{"formula": "N on O's site near the interface of amorphous Al2O3 on amorphous In3GaZn2O8", "case": "2.4 Å into the amorphous In3GaZn2O8 from interface 1, at a site bonded to 2 Ga + 1 Zn", "xc": "TASK", "remark": "one site in one model; a metastable level in HSE06; the glass itself may hold the carrier; includes a wider rearrangement of the stack; not converged with the cell's size; its depth differs with its charge; the same calculation in HSE06 missed its lab check", "thermodynamic transition level ε(+5/+4) relative to the valence band maximum of amorphous In3GaZn2O8 [eV]": 1.07}